Calculated properties

Ga3S4 in C2/m; DFT-LDA; density of states within about 0.4 eV of the Fermi energy 0.172 states/eV per atom
PtPd3Ni4Si8 in Pm, neutral Pd vacancy (site 1 of 3), 32-atom cell; GGA-PBEsol; density of states within about 0.4 eV of the Fermi energy 0.282 states/eV per atom
Sc3NiGa3Ge2 in P31m, Pb substituting for Ge, 1 in 6; r2SCAN+rVV10; density of states within about 0.4 eV of the Fermi energy 0.462 states/eV per atom
ScAg8Zn4 in C2/m, neutral Ag vacancy (12-fold site), 26-atom cell; BLYP; density of states within about 0.4 eV of the Fermi energy 0.452 states/eV per atom